Computed values

Q: What does DFT (r2SCAN) give for an O atom (bonded to 3 In and 1 Ga; 3.14 Å from the defect) at an O vacancy (charge 0; the missing O was bonded to 3 In and 1 Ga; nearest metals In at 1.7 Å, In at 2.0 Å, In at 2.4 Å, Ga at 2.4 Å and Ga at 3.4 Å) in amorphous oxide of In and Ga in the atomic ratio 1:1 (remark: such values missed their lab check; a learned potential made the glass; the sign means little, as η is near 1)?
A: The quadrupole coupling C_Q of ¹⁷O is -3.42 MHz and the field-gradient asymmetry η is 0.91.